Simulation summary

crystal & symmetry & system & functional & result \\
\hline
monoclinic LN & C2/m & -1.6% uniaxial strain parallel to [100] & GGA-PBEsol & maximum first-shell bond length around lithium 2.053 angstrom; mean transverse strain ε_trans 0.324 % \\
Li2CuTeS3I & Cm & - & GGA-PBE & maximum first-shell bond length around lithium 2.664 angstrom \\
LiBSe2 & Cm & at 5 GPa & GGA-PBEsol & maximum first-shell bond length around lithium 2.514 angstrom; volumetric change -13.32 % \\
orthorhombic lithium ferrophosphate & Pnma & - & GGA-PBEsol & maximum first-shell bond length around lithium 2.201 angstrom \\